A freestanding sheet of NbMoS4 (isotropic in-plane strain of -1%) was studied in MS2, where its density of states within about 0.2 eV of the Fermi level equals 0.454 states/eV per atom.
HfTiSi2 [Cmmm] was studied in DFT (PBEsol), where its density of states within about 0.2 eV of the Fermi level equals 0.476 states/eV per atom.
Within DFT (PBE), BaSrIrO4 [I4mm] (ε_biax = -2% in the (001) plane) is found to have a density of states within about 0.2 eV of the Fermi level of 0.499 states/eV per atom.
germanium-IV was studied in GFN1-xTB (tight binding), where its density of states within about 0.2 eV of the Fermi level equals 0.168 states/eV per atom, its shear modulus (Hill average) equals 33.69 GPa, its Young's modulus (Hill average) equals 85.80 GPa, its energy relative to the lonsdaleite structure equals 129.8 meV/atom, its Poisson's ratio (Hill average) equals 0.273 and its Vickers hardness (empirical estimate) equals 5.088 GPa. In the lab, Ge (Fd-3m) shows a shear modulus of 55.7 GPa (isotropic average) and a Knoop hardness of 750 kgf/mm². In the lab, Ge (cubic, Fd-3m) shows a Young's modulus of 130.3 GPa (298 K). In the lab, Ge (diamond, Fd-3m) shows a Poisson's ratio of 0.26 (300 K).
Within r2SCAN meta-GGA, TaNbWC3 [P3m1] (ε_biax = -1.5% in the (0001) plane) is found to have a density of states within about 0.2 eV of the Fermi level of 0.379 states/eV per atom, an energy relative to the unstrained cell of 9.192 meV/atom and a mean in-plane stress, positive in tension of -9.299 GPa.
Within DFT (PBEsol), Al2Ni [Fm-3m] is found to have a density of states within about 0.2 eV of the Fermi level of 0.432 states/eV per atom, a mean Fermi velocity of 8.932 10⁵ m/s, a shear modulus (Hill average) of 55.12 GPa, a Young's modulus (Hill average) of 143.6 GPa, an elastic constant C11 of 198.0 GPa and an elastic constant C12 of 82.43 GPa.
Within r2SCAN meta-GGA, LaAu2Si2 [I4/mmm] is found to have a density of states within about 0.2 eV of the Fermi level of 0.263 states/eV per atom.
Within DFT-LDA, Hf3TaN4 [R-3m] is found to have a density of states within about 0.2 eV of the Fermi level of 0.351 states/eV per atom.
MoTaS3Se [P3m1] was studied in PBE+D3(BJ), where its density of states within about 0.2 eV of the Fermi level equals 0.410 states/eV per atom.
Within DFT (PBE), TiZrCrN3 [I4mm] is found to have a density of states within about 0.2 eV of the Fermi level of 0.399 states/eV per atom and a spin polarisation near the Fermi level of 0.13 %.
ruthenium monosilicide (RuSi) [Fm-3m] (under 4.5 GPa) was studied in DFT (PBE) (remark: doubtful), where its density of states within about 0.2 eV of the Fermi level equals 0.266 states/eV per atom and its mean Fermi velocity equals 3.263 10⁵ m/s.
MoTaW2 [P4/mmm] was studied in PW91, where its density of states within about 0.2 eV of the Fermi level equals 0.388 states/eV per atom and its mean Fermi velocity equals 7.680 10⁵ m/s.
Within r2SCAN meta-GGA, TlAsGe2N4 [I-4] (under 4 GPa) is found to have a density of states within about 0.2 eV of the Fermi level of 0.682 states/eV per atom.
Within DFT (PBE), Sr2RuTiO6 [P4/mmm] (ε_biax = +1.6% in the (001) plane) is found to have a density of states within about 0.2 eV of the Fermi level of 0.375 states/eV per atom, a spin polarisation near the Fermi level of 17.45 %, an energy relative to the unstrained cell of 6.412 meV/atom and a mean in-plane stress, positive in tension of 5.286 GPa.
TaMo [Cmmm] (+2.25% (100) biaxial strain, out-of-plane dimension fixed) was studied in PW91, where its density of states within about 0.2 eV of the Fermi level equals 0.775 states/eV per atom and its mean Fermi velocity equals 6.191 10⁵ m/s.
Within WC, Mo6PbSn [Pm-3] (on the lattice of Nb6PbSn) is found to have a density of states within about 0.2 eV of the Fermi level of 0.704 states/eV per atom.
Within DFT (PBEsol), Co3Cu [P-3m1] (ε_biax = -1.5% in the (11-20) plane) is found to have a density of states within about 0.2 eV of the Fermi level of 0.766 states/eV per atom, a spin polarisation near the Fermi level of -55.82 %, a largest spin moment on one atom of 1.553 μB, an energy relative to the unstrained cell of 6.146 meV/atom and a mean in-plane stress, positive in tension of -6.017 GPa.
cobalt(II) selenide (CoSe) [P63/mmc] (under 1.5 GPa) was studied in DFT (PBE), where its density of states within about 0.2 eV of the Fermi level equals 0.990 states/eV per atom and its mean Fermi velocity equals 3.399 10⁵ m/s.
α-tin monoxide (uniaxial strain ∥ [001]: +2.4%) was studied in DFT-LDA, where its density of states within about 0.2 eV of the Fermi level equals 0.053 states/eV per atom, its energy relative to the unstrained cell equals 0.963 meV/atom and its uniaxial stress, positive in tension equals 0.988 GPa.
WReSe2Te2 [P3m1] was studied in rVV10, where its density of states within about 0.2 eV of the Fermi level equals 0.551 states/eV per atom, its spin polarisation near the Fermi level equals 37.91 % and its largest spin moment on one atom equals 0.495 μB.
Within r2SCAN meta-GGA, famatinite (Cu3SbS4) (ε_biax = +0.75% in the (001) plane) (remark: doubtful) is found to have a density of states within about 0.2 eV of the Fermi level of 0.142 states/eV per atom.
Zr2CSn MAX phase (ε_biax = -0.75% in the (0001) plane) was studied in r2SCAN meta-GGA, where its density of states within about 0.2 eV of the Fermi level equals 0.390 states/eV per atom, its energy relative to the unstrained cell equals 1.655 meV/atom and its mean in-plane stress, positive in tension equals -1.823 GPa.
YSbTe4 [P-6m2] was studied in rev-vdW-DF2, where its density of states within about 0.2 eV of the Fermi level equals 0.532 states/eV per atom.
Within r2SCAN meta-GGA, MnCo6Pt [P4/mmm] is found to have a density of states within about 0.2 eV of the Fermi level of 0.820 states/eV per atom, a spin polarisation near the Fermi level of -63.06 % and a largest spin moment on one atom of 3.257 μB.